Calculated properties

crystal  symmetry  case  method  remark  total spin moment ms of the cell [Bohr magnetons]  maximum atom-resolved spin moment [Bohr magnetons]
SiGe  R3  Co-for-Si substitution (site 3 of 4), 1 out of 24  r²SCAN  -  1  1.213
lithium hexachloroiridate(IV)  R-3  S-for-Cl substitution, x_S = 4.17%  HSE  doubtful  1  0.721